4H-carborundum, C-Si pair (CSi–SiC), 4H polytype, charge +1, spin 1/2, on the hexagonal site of C and the quasi-cubic site of Si, about Cs symmetry, nucleus: C with 1 C at 1.65 Å and 3 Si at 1.90 to 1.96 Å, 2.71 Å from the atom with the most spin, mean of 2 alike
functional: PBEsol on HSE06 geometries
A$_{iso}$(¹³C): 3.73 MHz
dipolar ¹³C hyperfine coupling constant T (A∥ = a$_{iso}$ + 2T): 1.37 MHz
Voronoi spin population of the atom: 0.012 electrons